DFT results

Al10Sr5Si14O48(001) (#1) by DFT (r2SCAN) → surface energy σ 1.32 J/m2
Nb3N(121) (#62) by DFT (LDA) → surface energy σ 2.93 J/m2
Sc5MgN6(131) (#12) by DFT (r2SCAN) → surface energy σ 1.31 J/m2
CdAg2SiTe3Se(001) (#8) by r²SCAN+rVV10 → surface energy σ 0.35 J/m2
ErAgRb2Cl6(331) (#225) by r²SCAN+rVV10 (remark: perhaps lowered by a distortion) → surface energy σ 0.31 J/m2
GaCdSbS(11-20) (#160) by r²SCAN+rVV10 → surface energy σ 0.56 J/m2
La6WO12 (R-3), (3-1-21) surface by DFT (r2SCAN) → surface energy σ 0.71 J/m2
CuLaBaS3(101) (#62) by DFT (r2SCAN) → surface energy σ 0.56 J/m2